DFT results

We ran r²SCAN+rVV10 on A15 W(110) grown on TiPtGe(110) (remark: this method failed a lab check: work of separation) and found that its work of separation is 4.26 J/m². When PdAs2(100) grown on AlO2H(100) is calculated with r²SCAN+rVV10 (remark: this method failed a lab check: work of separation), the work of separation is 0.366 J/m². We ran r²SCAN+rVV10 on Pm-3m LuMg(111) on P-3m1 La2O3(0001) (remark: this method failed a lab check: work of separation) and found that its work of separation is 1.53 J/m². When I-4 Ni3P(110) on Fm-3m CoSi2(110) is calculated with r²SCAN+rVV10, the work of separation is 3.09 J/m², the shortest distance across is 2.16 Å and the contact potential is -0.137 eV. We ran r²SCAN+rVV10 on Ta2AlC(0001) grown on Os(0001) and found that its work of separation is 6.40 J/m², its shortest distance across is 2.58 Å and its contact potential is -0.409 eV. We ran r²SCAN+rVV10 on LaCd(100) grown on cubic TaN(100) and found that its work of separation is 2.15 J/m², its shortest distance across is 2.33 Å and its contact potential is -0.282 eV. We ran r²SCAN+rVV10 on Cr(110) on top of Hf-terminated orthorhombic perovskite-type SrHfO3(101) (remark: this method failed a lab check: a work of adhesion's change between two substrates) and found that its work of separation is 2.03 J/m², its work of adhesion (at most twice the metal's surface energy) is 2.03 J/m² and its contact angle is 111 degrees. When Pt(100) grown on PtO2(110) is calculated with r²SCAN+rVV10 (remark: this method failed a lab check: work of separation), the work of separation is 2.61 J/m².